At the PBEsol level, tetragonal MgCd₄Se₂Te₃ [I-4m2] (+1.5% uniaxial strain along [110]) shows a hole mass (harmonic mean over directions) of 0.198 m_e, an energy relative to the unstrained cell of 0.535 meV/atom and a uniaxial stress, positive in tension of 0.404 GPa.
According to LDA, rhombohedral MgCd₃Zn₃Se₇ [R3m] (+4.5% biaxial strain in the (0001) plane) has a hole mass (harmonic mean over directions) of 0.614 m_e, an energy relative to the unstrained cell of 29.61 meV/atom and a mean in-plane stress, positive in tension of 4.062 GPa.
According to GLLB-SC, monoclinic GeSi₅N₈ [Pm] (+1.5% biaxial strain in the (001) plane) has a hole mass (harmonic mean over directions) of 1.231 m_e.
According to r2SCAN+D3(BJ), 2H-CuGaO₂ (+2% biaxial strain in the (0001) plane) (remark: doubtful) has a hole mass (harmonic mean over directions) of 3.353 m_e.
At the PBEsol level, HfZr2TiO8 [C222] (-2% biaxial strain in the (001) plane) (remark: doubtful) shows a hole mass (harmonic mean over directions) of 2.519 m_e.
At the PBEsol+D3 level, rhombohedral CdInAlO₄ [R3m] (+2% uniaxial strain along [11-20], other dimensions held) (remark: doubtful: the differences between the cells may be largely numerical noise or rounding) shows a hole mass (harmonic mean over directions) of 2.779 m_e.
At the LDA level, triclinic Ag₂CdHgAs₂S₆ [P1] (remark: doubtful) shows a hole mass (harmonic mean over directions) of 0.712 m_e.
At the PBEsol level, trigonal InAlSb₂ [P3m1] (on the lattice of GaAlSb2) shows a hole mass (harmonic mean over directions) of 0.161 m_e.
At the r2SCAN+rVV10 level, orthorhombic MgTiGeO₅ [Amm2] (+2.4% biaxial strain in the (010) plane, other dimensions held) (remark: doubtful) shows a hole mass (harmonic mean over directions) of 2.342 m_e.
At the PBEsol level, orthorhombic Rb₂MnTe₂ [Ibam] (+4.5% shear strain between [001] and [100]) shows a hole mass (harmonic mean over directions) of 0.720 m_e, a largest spin moment on one atom of 4.068 μB, an energy relative to the unstrained cell of 2.104 meV/atom and a shear stress of 0.391 GPa.
According to TPSS, tetragonal PbTi₂SnO₆ [P4/mmm] (at 4.5 GPa) has a hole mass (harmonic mean over directions) of 0.381 m_e.
At the PBEsol level, Cs₂NaSbCl₆ double perovskite shows a hole mass (harmonic mean over directions) of 2.060 m_e, a shear modulus (Hill average) of 10.78 GPa, a Young's modulus (Hill average) of 27.58 GPa, an elastic constant C11 of 43.31 GPa and an elastic constant C12 of 9.50 GPa.
At the PBEsol level, hexagonal Y₂ScAlO₆ [P-6m2] (at 6 GPa) shows a hole mass (harmonic mean over directions) of 1.365 m_e.
At the PBE level, 2H-YCuO₂ [P6₃/mmc] (at 12 GPa) (remark: doubtful) shows a hole mass (harmonic mean over directions) of 6.789 m_e.
At the PBEsol level, SnSiO4 [C2] (remark: doubtful) shows a hole mass (harmonic mean over directions) of 2.188 m_e.
At the PBE level, rhombohedral GaScO₃ [R3c] (remark: doubtful) shows a hole mass (harmonic mean over directions) of 2.012 m_e.
According to PBEsol, orthorhombic GeHf₂O₆ [C222] (at 0.5 GPa) (remark: doubtful) has a hole mass (harmonic mean over directions) of 2.829 m_e.
According to PBE+D4, tetragonal In₅P₄As [I-4m2] (-0.75% biaxial strain in the (001) plane) has a hole mass (harmonic mean over directions) of 0.076 m_e, an energy relative to the unstrained cell of 0.757 meV/atom and a mean in-plane stress, positive in tension of -0.628 GPa.
According to LAK, cubic CaTiO3 [Pm-3m] (remark: doubtful) has a hole mass (harmonic mean over directions) of 1.179 m_e.
According to PBE+D3(BJ), monoclinic SnZnO₂ [P2₁/m] has a hole mass (harmonic mean over directions) of 1.351 m_e.
At the TPSS level, monoclinic CdSnO₃ [C2/m] (+2.4% uniaxial strain along [010], other dimensions held) (remark: doubtful) shows a hole mass (harmonic mean over directions) of 2.384 m_e.
At the PBEsol level, cubic BaCaHf₂O₆ [Fm-3m] (remark: doubtful) shows a hole mass (harmonic mean over directions) of 1.220 m_e.
According to PBEsol, monoclinic Cd₂Zn₆S₆TeSe [Pm] (+3% biaxial strain in the (100) plane, other dimensions held) has a hole mass (harmonic mean over directions) of 0.277 m_e and a mean in-plane stress, positive in tension of 4.128 GPa.
At the PBEsol level, RbSn2As3O12 [R-3] (remark: doubtful) shows a hole mass (harmonic mean over directions) of 3.679 m_e.
According to GFN1-xTB (tight binding), WMoSSe3 [P3m1] (+1% uniaxial strain along [11-20]) has a hole mass (harmonic mean over directions) of 0.688 m_e, an energy relative to the unstrained cell of 0.870 meV/atom and a uniaxial stress, positive in tension of 1.484 GPa.
According to LDA, Cd5SeTe4 [I-4] (+4.5% uniaxial strain along [110], other dimensions held) has a hole mass (harmonic mean over directions) of 0.116 m_e, an energy relative to the unstrained cell of 13.06 meV/atom and a uniaxial stress, positive in tension of 2.793 GPa.
At the WC level, AgNO3 [R3m] shows a hole mass (harmonic mean over directions) of 2.086 m_e.
At the LDA level, B3 AgBr shows a hole mass (harmonic mean over directions) of 0.491 m_e. As measured, AgBr (Fm-3m) has a hole mass of 1.71 m_e (single crystal, polaron mass; one of two values from band anisotropy, cyclotron resonance).
At the PBE level, rhombohedral Na₂SbNbO₆ [R-3] shows a hole mass (harmonic mean over directions) of 2.596 m_e.
At the PBE level, GeTi3O8 [Pmmm] (on the lattice of GeSn3O8) shows a hole mass (harmonic mean over directions) of 2.106 m_e.
According to vdW-DF-cx, tetragonal HgCd₄Te₅ [I-4] (remark: doubtful: the gap is so narrow that the bands may be inverted) has a hole mass (harmonic mean over directions) of 0.070 m_e.
At the LDA level, Mo2SeTe3 [P3m1] (+1.5% biaxial strain in the (0001) plane) shows a hole mass (harmonic mean over directions) of 1.352 m_e, an energy relative to the unstrained cell of 5.401 meV/atom and a mean in-plane stress, positive in tension of 2.595 GPa.